Task: estimate the r2SCAN result for Pb4CdTeSe4 (space group I4/m) (remark: doubtful: the cell and its end members may not have kept one structure).
Answer: excess enthalpy over a mechanical mixture of I4/m Pb4CdTe5 and I4/m Pb4CdSe5 11.18 meV/atom